DFT results

Ca₂Ni₂Zn (100) (Immm), 8.2 Å thick layer by HSE03 → electronic density of states near the Fermi level (within about 0.2 eV) 0.462 states/eV per atom
GdPtP (112̄0) (P6̄m2), 10.3 Å thick layer by DFT (r2SCAN) → electronic density of states near the Fermi level (within about 0.2 eV) 0.278 states/eV per atom, DOS spin polarization near EF 8.88 %, maximum local spin moment 6.820 μB